Simulation summary

r2SCAN meta-GGA predicts that Ba1 C3 Mg2 Y2 (P1, #1) has a density of 3.75 g/cm³, an energy above competing phases of 73 meV/atom, a cohesive energy of 4.82 eV/atom and a states at Fermi level of 0.34 per eV per atom. r2SCAN meta-GGA predicts that Ag3ScO3 (P-1) has a density of 7.01 g/cm³ and a cohesive energy of 4.44 eV/atom. r2SCAN meta-GGA gives Li7Ti2S6 (R-3) a density of 2.37 g/cm³, an energy above competing phases of 81 meV/atom and a cohesive energy of 4.02 eV/atom. Experimentally, Al2O3 (C2/m) has a density of 3.56 g/cm³ (θ, 293 K). r2SCAN+U gives alumina (C2/m, #12) a density of 3.84 g/cm³. r2SCAN meta-GGA gives Ca3TiOS4 (P-1) a density of 2.83 g/cm³, an energy above competing phases of 69 meV/atom and a cohesive energy of 5.22 eV/atom. r2SCAN meta-GGA predicts that Co1 Ir1 Mn1 Si1 (F-43m, #216) has a density of 11.23 g/cm³, an energy above competing phases of -11 meV/atom, a cohesive energy of 5.49 eV/atom and a states at Fermi level of 0.22 per eV per atom. r2SCAN+rVV10 predicts that Au1 P5 Sb4 (P1, #1) has a density of 5.75 g/cm³, an energy above competing phases of 57 meV/atom, a cohesive energy of 3.25 eV/atom and a states at Fermi level of 0.18 per eV per atom. r2SCAN meta-GGA predicts that Co1 Li1 Te1 (P4/nmm, #129) has a density of 5.90 g/cm³, a cohesive energy of 3.27 eV/atom and a states at Fermi level of 0.633 per eV per atom. r2SCAN+U gives Ce1 Cl6 Co1 In1 (Pc, #7) a density of 3.41 g/cm³ and an energy above competing phases of 146 meV/atom. r2SCAN meta-GGA predicts that YCuS2 (Pnma) has a density of 4.34 g/cm³, an energy above competing phases of -8 meV/atom and a cohesive energy of 5.08 eV/atom. r2SCAN meta-GGA gives Ge1 In1 (F-43m, #216) a density of 5.35 g/cm³, an energy above competing phases of 253 meV/atom, a cohesive energy of 2.89 eV/atom and a states at Fermi level of 0.66 per eV per atom. r2SCAN meta-GGA gives GaO (P21/c) (no spin) a density of 4.47 g/cm³ and a cohesive energy of 4.56 eV/atom. r2SCAN+rVV10 predicts that Ge1 O6 Sn2 (P21212, #18) has a density of 6.83 g/cm³, an energy above competing phases of 7 meV/atom and a cohesive energy of 5.05 eV/atom. r2SCAN meta-GGA predicts that B3 Cs1 F12 Mg1 (R3c, #161) has a density of 2.88 g/cm³, an energy above competing phases of 2 meV/atom and a cohesive energy of 5.13 eV/atom. r2SCAN meta-GGA predicts that Cu4 Ir1 O4 (I4/mmm, #139) has a density of 7.26 g/cm³, an energy above competing phases of 276 meV/atom, a cohesive energy of 4.19 eV/atom and a states at Fermi level of 0.39 per eV per atom. r2SCAN meta-GGA gives As1 B2 Ta4 V1 (I4/mcm, #140) a density of 13.45 g/cm³, an energy above competing phases of -47 meV/atom, a cohesive energy of 7.23 eV/atom and a states at Fermi level of 0.21 per eV per atom. r2SCAN+rVV10 predicts that Al1 In1 Nb1 Te5 (P21, #4) has a density of 5.49 g/cm³, an energy above competing phases of 25 meV/atom, a cohesive energy of 3.69 eV/atom and a states at Fermi level of 0.11 per eV per atom. r2SCAN+rVV10 predicts that As3 Au1 Si1 Sn2 (P-1, #2) has a density of 6.71 g/cm³, an energy above competing phases of 140 meV/atom, a cohesive energy of 3.52 eV/atom and a states at Fermi level of 0.18 per eV per atom. r2SCAN+rVV10 gives P5 Pd3 Ru1 (P63/mmc, #194) a density of 6.47 g/cm³, an energy above competing phases of 282 meV/atom, a cohesive energy of 4.48 eV/atom and a states at Fermi level of 0.18 per eV per atom. r2SCAN+rVV10 gives Mo5 Se8 (R3m, #160) a density of 6.53 g/cm³, a cohesive energy of 4.38 eV/atom and a states at Fermi level of 0.433 per eV per atom. r2SCAN meta-GGA predicts that Co1 H6 K3 (Fm-3m, #225) has a density of 2.25 g/cm³ and a cohesive energy of 2.43 eV/atom. r2SCAN meta-GGA gives Zn3Mo2N4 (P3m1) a density of 7.27 g/cm³, an energy above competing phases of 63 meV/atom, a cohesive energy of 4.20 eV/atom and a states at Fermi level of 0.06 per eV per atom. r2SCAN meta-GGA gives Ni2 Pd4 Te1 (I4/mmm, #139) a density of 10.37 g/cm³ and a cohesive energy of 4.08 eV/atom. r2SCAN meta-GGA gives NiAl2GeO6 (R3) a density of 5.21 g/cm³, an energy above competing phases of 52 meV/atom and a cohesive energy of 5.68 eV/atom.